Simulation summary

ordered Sn₀.₁Ge₀.₁Si₀.₈ (space group #8) by r²SCAN → D_calc 3.195 g cm⁻³, average nearest-neighbor distance 2.377 Å, unit-cell parameter a 13.06 Å, lattice constant b 3.937 Å, c-axis lattice parameter 9.654 Å, interaxial angle β in the conventional cell 119.4 °
LiCaP (space group #189) by optB88-vdW → volume 19.5 Å³ per atom